Calculated properties

HfZrSi2 [P21/m, monoclinic] | vdW-DF | density of states within about 0.2 eV of the Fermi level 0.241 states/eV per atom
Sn4As3(10-11) [R-3m, rhombohedral], 10.7 Å slab | r2SCAN meta-GGA | density of states within about 0.2 eV of the Fermi level 0.323 states/eV per atom
cobalt(001) [Fd-3m, cubic], 6.0 Å slab | DFT (PBE) (remark: doubtful) | density of states within about 0.2 eV of the Fermi level 1.332 states/eV per atom
Zr3CN2 [I4/mmm], (001) surface, 6.9 Å film | DFT (PBE) | density of states within about 0.2 eV of the Fermi level 0.251 states/eV per atom
WGeSi(110) [I4mm, tetragonal], 4.6 Å slab | DFT (PBEsol) | density of states within about 0.2 eV of the Fermi level 0.900 states/eV per atom
HfFeSi [Pnma], (010) surface, 5.9 Å film | r2SCAN meta-GGA (remark: doubtful) | density of states within about 0.2 eV of the Fermi level 0.870 states/eV per atom
Ti3SeS2(010) [Cm, monoclinic], 9.8 Å slab | RPBE | density of states within about 0.2 eV of the Fermi level 0.729 states/eV per atom
indium(110) [Im-3m, cubic], 5.4 Å slab | DFT (PBEsol) | density of states within about 0.2 eV of the Fermi level 0.652 states/eV per atom
NbW2Mo(010) [Cmm2, orthorhombic], 6.7 Å slab | DFT (PBEsol) | density of states within about 0.2 eV of the Fermi level 0.958 states/eV per atom
indium bismuthide(100) [P4/nmm, tetragonal], 14.7 Å slab | PW91 (remark: doubtful) | density of states within about 0.2 eV of the Fermi level 0.501 states/eV per atom
NiSi, (001) film, about 14 Å thick, with Pd for the outermost Ni | r2SCAN meta-GGA | density of states within about 0.2 eV of the Fermi level 0.307 states/eV per atom
FeNiB2(010) [Pmn21, orthorhombic], 5.2 Å slab | DFT-LDA (remark: doubtful) | density of states within about 0.2 eV of the Fermi level 0.932 states/eV per atom
TiCrH(010) [Amm2, orthorhombic], 4.8 Å slab | DFT (PBE) (remark: doubtful) | density of states within about 0.2 eV of the Fermi level 0.918 states/eV per atom
TiNiSi2(100) [Pmn21, orthorhombic], 5.7 Å slab | r2SCAN meta-GGA | density of states within about 0.2 eV of the Fermi level 0.690 states/eV per atom
B2 ScRu [Pm-3m], (110) surface, 4.5 Å film | PW91 | density of states within about 0.2 eV of the Fermi level 1.769 states/eV per atom
hexagonal Ni3Sn(0001), 6.3 Å slab | DFT-LDA (remark: doubtful) | density of states within about 0.2 eV of the Fermi level 1.034 states/eV per atom
Pb, (0001) film, about 12 Å thick | DFT (PBE) | density of states within about 0.2 eV of the Fermi level 0.505 states/eV per atom
Li3Ga2 [R-3m], (0001) surface, 13.8 Å film | DFT-LDA | density of states within about 0.2 eV of the Fermi level 0.404 states/eV per atom
ZrSnS2Se2 [Pm, monoclinic], atomically thin sheet, 3 ML | r²SCAN+rVV10 | density of states within about 0.2 eV of the Fermi level 0.122 states/eV per atom
Fe2Ni [P-3m1, trigonal] | revPBE | density of states within about 0.2 eV of the Fermi level 1.200 states/eV per atom | mean Fermi velocity 2.676 10⁵ m/s | spin polarisation near the Fermi level -58.85 % | largest spin moment on one atom 2.474 μB
Al2Cu [C2/m, monoclinic] | LDA (VWN) | density of states within about 0.2 eV of the Fermi level 0.298 states/eV per atom
RuIr(11-20) [P-6m2, hexagonal], 6.8 Å slab | DFT (PBEsol) | density of states within about 0.2 eV of the Fermi level 1.433 states/eV per atom
HfTaO4(101) [P4/mmm, tetragonal], 8.6 Å slab | DFT (PBEsol) | density of states within about 0.2 eV of the Fermi level 0.694 states/eV per atom
hcp Pd [P63/mmc] | BLYP | density of states within about 0.2 eV of the Fermi level 2.495 states/eV per atom | mean Fermi velocity 2.021 10⁵ m/s
iron(001) [Fm-3m, cubic], 3.4 Å slab | DFT-LDA (remark: doubtful) | density of states within about 0.2 eV of the Fermi level 2.452 states/eV per atom
cupric oxide [P42/mmc, tetragonal] | PBEsol+D3(BJ) | density of states within about 0.2 eV of the Fermi level 0.546 states/eV per atom | mean Fermi velocity 3.056 10⁵ m/s
CuInAl, (110) thin film, film thickness ~9 Å | DFT (PBE) (remark: doubtful) | density of states within about 0.2 eV of the Fermi level 0.501 states/eV per atom
CsCl-type AgCd | DFT-LDA | density of states within about 0.2 eV of the Fermi level 0.251 states/eV per atom | mean Fermi velocity 15.61 10⁵ m/s
dihafnium sulfide(10-10) [P63/mmc, hexagonal], 11.6 Å slab | DFT (PBEsol) | density of states within about 0.2 eV of the Fermi level 0.714 states/eV per atom
LiRuGa2 [Fm-3m], (110) surface, 8.6 Å film | DFT (PBEsol) | density of states within about 0.2 eV of the Fermi level 0.390 states/eV per atom
Mn2Fe3, (100) film, about 10 Å thick ({211} on the underlying cubic axes) | PW91 | density of states within about 0.2 eV of the Fermi level 1.613 states/eV per atom
Fe3Ni2 [R-3m], (0001) surface, 8.1 Å film | DFT (PBEsol) | density of states within about 0.2 eV of the Fermi level 1.239 states/eV per atom | spin polarisation near the Fermi level -66.76 % | largest spin moment on one atom 3.031 μB